Simulation summary

HSE06 ΔSCF on r2SCAN+rVV10 geometries gives a C atom (in a molecule with no bond to the surface; bonded to 3 C and Ru; one of 2 alike) of intact adsorbed Ru(EtCp)2 on hydroxyl-covered monoclinic HfO2(-111) with OH densities of 2.3 nm⁻² (terminal) and 2.3 nm⁻² (bridging) (areal coverage of 0.76 per square nanometer) (remark: its lab check passed, but had no case like this) a binding energy Eb of the carbon 1s level with respect to the vacuum level of the surface without adsorbates (calibrated to one measured line) of 289.84 eV. r2SCAN ΔSCF on r2SCAN+rVV10 geometries gives a C atom (in CH3; bonded to 3 H, and to C of the surface) of reacted AlMe2Cl (split into CH3AlCl (on O) and C2H6 (with CH3 from the slab, with no bond to the surface)) on α-cristobalite SiO2(101) with 4.9 OCH3 per nm² (coverage 0.61 per nm²) (remark: its lab check passed, but had no case like this; other products may be lower) a binding energy Eb of the carbon 1s level with respect to the vacuum level of the surface without adsorbates (calibrated to one measured line) of 289.00 eV. r2SCAN ΔSCF on r2SCAN+rVV10 geometries predicts that a C atom (bonded to H and 2 C; C-C 1.36 to 1.42 Å; one of 2 alike) of intact adsorbed HfCp(NMe2)3 on bare (0001)-oriented β-Si3N4 surface (areal coverage of 0.67 per square nanometer) (remark: its lab check passed, but had no case like this; the surface is metastable, as it has a lower form; partly dissociated, with a bond stretched by over 18%; at best metastable, as a reacted form is lower) has a binding energy Eb of the carbon 1s level with respect to the vacuum level of the surface without adsorbates (calibrated to one measured line) of 289.90 eV. HSE06 ΔSCF on r2SCAN+rVV10 geometries gives a C atom (in C5H15N2Sn; bonded to 3 H and N; one of 4 alike) of the adsorbed product of the step O-H* + SnMe(NMe2)3 → O-SnMe(NMe2)2* + HNMe2 on hydroxylated wurtzite ZnO(0001) surface with 5.6 OH per nm² in bridge sites (areal coverage of 0.92 per square nanometer) (remark: its lab check passed, but had no case like this; the slab has an unscreened polarization field; the slab's own field lowers the top's lines by roughly 0.2 eV against the substrate's; the product may have lower forms) a binding energy Eb of the carbon 1s level with respect to the vacuum level of the surface without adsorbates (calibrated to one measured line) of 288.96 eV. RPBE ΔSCF on r2SCAN+rVV10 geometries predicts that a C atom (bonded to 3 C) of intact adsorbed Ru(EtCp)2 on clean Cu(100) (areal coverage of 0.99 per square nanometer) (remark: its lab check passed, but had no case like this; partly dissociated, with a bond stretched by over 18%) has an EB(C 1s) (EF = 0, calibrated to one experimental line) of 284.50 eV. r2SCAN ΔSCF on r2SCAN+rVV10 geometries predicts that a C atom (bonded to 2 H, O and C) of intact adsorbed EtOH on Si(111)-2×2 with adatoms plus rest atoms, clean (areal coverage of 0.65 per square nanometer) (remark: the real surface's full reconstruction is left out; less sure, as electrons probably drifted into a level that the hole pulls down) has a binding energy Eb of the carbon 1s level with respect to the vacuum level of the surface without adsorbates (calibrated to one measured line) of 292.51 eV. PBEsol ΔSCF on r2SCAN+rVV10 geometries gives a C atom (bonded to O and 2 C, and to Pt of the surface) of intact adsorbed acetylacetone (enol) on clean Pt(111) (areal coverage of 0.94 per square nanometer) (remark: its lab check passed, but had no case like this) an EB(C 1s) (EF = 0, calibrated to one experimental line) of 285.45 eV. HSE06 ΔSCF on r2SCAN+rVV10 geometries predicts that a C atom (bonded to 2 O and C, and to O of the surface) of intact adsorbed EtCOOH on clean monoclinic ZrO2(-111) surface (areal coverage of 0.75 per square nanometer) (remark: its lab check passed, but had no case like this; at best metastable, as a reacted form is lower; a bond of the surface opens) has a binding energy Eb of the carbon 1s level with respect to the vacuum level of the surface without adsorbates (calibrated to one measured line) of 294.27 eV. HSE06 ΔSCF on r2SCAN+rVV10 geometries predicts that a C atom (in a molecule with no bond to the surface; bonded to 3 H and C; one of 6 alike) of intact adsorbed SiH2(NHtBu)2 on hydroxylated α-Al2O3(0001) surface with 15.3 bridging OH groups per nm² (areal coverage of 0.73 per square nanometer) (remark: its lab check passed, but had no case like this) has a binding energy Eb of the carbon 1s level with respect to the vacuum level of the surface without adsorbates (calibrated to one measured line) of 289.44 eV. PBEsol ΔSCF on r2SCAN+rVV10 geometries gives a C atom (in C2H6N; bonded to 3 H and N; one of 2 alike) of the adsorbed product of the step Sn(NMe2)4 → Sn(NMe2)3* + NMe2* on adsorbate-free Ge(100) with buckled Ge-Ge dimers in a p(2×2) arrangement (areal coverage of 0.78 per square nanometer) (remark: its lab check passed, but had no case like this; the product may have lower forms) a binding energy Eb of the carbon 1s level with respect to the vacuum level of the surface without adsorbates (calibrated to one measured line) of 290.00 eV. PBEsol ΔSCF on r2SCAN+rVV10 geometries predicts that a C atom (in C2H5Zn; bonded to 3 H and C, and to Cu of the surface) of reacted ZnEt2 (split into C2H5Zn (on Cu and O) and C2H5O (with O from the slab, with no bond to the surface)) on clean Cu2O(111) slab (areal coverage of 0.81 per square nanometer) (remark: its lab check passed, but had no case like this; another termination may be more stable; the surface is metastable, as it has a lower form; includes a rearrangement of the slab; other products may be lower) has a binding energy Eb of the carbon 1s level with respect to the vacuum level of the surface without adsorbates (calibrated to one measured line) of 290.21 eV. r2SCAN ΔSCF on r2SCAN+rVV10 geometries predicts that a C atom (in C3CoO3; bonded to O and Co, and to Si and Ti of the surface) of reacted Co(CO)3(NO) (split into C3CoO3 (on Si and Ti), N (on Si and Ti) and O (on Si and Ti)) on bare (001) surface of C54-TiSi2 (areal coverage of 0.64 per square nanometer) (remark: its lab check passed, but had no case like this; the thin slab distorts; the surface is metastable, as it has a lower form; other products may be lower) has an EB(C 1s) (EF = 0, calibrated to one experimental line) of 285.50 eV. RPBE ΔSCF on r2SCAN+rVV10 geometries gives a C atom (bonded to 2 H, C and P) of intact adsorbed BuPO3H2 on Ru(0001)-p(2×2)-O (θ = 1/4, hcp sites) (areal coverage of 0.57 per square nanometer) (remark: its lab check passed, but had no case like this) an EB(C 1s) (EF = 0, calibrated to one experimental line) of 285.18 eV. HSE06 ΔSCF on r2SCAN+rVV10 geometries gives a C atom (bonded to 3 H and N; one of 8 alike) of intact adsorbed Hf(NMe2)4 on bare Si0.5Ge0.5(100) slab with surface dimers buckled in a p(2 × 2) pattern (areal coverage of 0.82 per square nanometer) (remark: its lab check passed, but had no case like this; one random arrangement of the alloy; a bond of the surface opens) a binding energy Eb of the carbon 1s level with respect to the vacuum level of the surface without adsorbates (calibrated to one measured line) of 290.85 eV. RPBE ΔSCF on r2SCAN+rVV10 geometries gives a C atom (in C2H5; bonded to 2 H and C, and to 3 W of the surface; one of 2 alike) of the adsorbed product of the step ZnEt* → Zn* + Et* (earlier: ZnEt2 dissociates at its bond to Et) on clean W(110) (areal coverage of 0.88 per square nanometer) (remark: its lab check passed, but had no case like this; the product may have lower forms) an EB(C 1s) (EF = 0, calibrated to one experimental line) of 284.88 eV. r2SCAN ΔSCF on r2SCAN+rVV10 geometries predicts that a C atom (in CH3; bonded to 3 H, and to Ti of the surface) of the adsorbed product of the step AlMe2(OiPr) → AlMe(OiPr)* + Me* on clean TiN(100) slab (areal coverage of 0.86 per square nanometer) (remark: its lab check passed, but had no case like this; the program warned about the relaxation's electronic state; the product may have lower forms; the hole is probably overscreened in this small cell) has an EB(C 1s) (EF = 0, calibrated to one experimental line) of 283.22 eV.